{"formula": "rutile TiO2 with 1 Ga for Ti and 1 Cl for O in 16 formula units", "case": "lowest arrangement found, stress-free, space group Cm, the ideal rutile cell's axes a ≤ b", "xc": "r²SCAN+rVV10", "remark": "not checked against measurements; the rutile cell can't hold a distortion that may lower it; undoped rutile TiO2 comes out much too soft; includes local shifts around the defects", "average polar displacement of Ti along a [angstrom]": 0.072, "average polar displacement of Ti along b [angstrom]": 0.072, "polar displacement parallel to c averaged over titanium sites [angstrom]": 0.013}
{"formula": "anatase TiO₂ co-doped with 1 Bi and 1 Ta on Ti sites per 16 formula units", "case": "lowest arrangement found, stress-free, space group P1, the ideal anatase cell's axes a ≤ b", "xc": "r²SCAN+rVV10", "remark": "not checked against measurements; includes local shifts around the defects", "average polar displacement of Ti along a [angstrom]": 0.007, "average polar displacement of Ti along b [angstrom]": 0.008, "polar displacement parallel to c averaged over titanium sites [angstrom]": 0.028}
{"formula": "anatase TiO₂ co-doped with 3 V and 1 Li on Ti sites per 16 formula units", "case": "lowest arrangement found, stress-free, space group P1, the ideal anatase cell's axes a ≤ b", "xc": "PBEsol", "remark": "not checked against measurements; includes local shifts around the defects", "average polar displacement of Ti along a [angstrom]": 0.006, "average polar displacement of Ti along b [angstrom]": 0.010, "polar displacement parallel to c averaged over titanium sites [angstrom]": 0.010}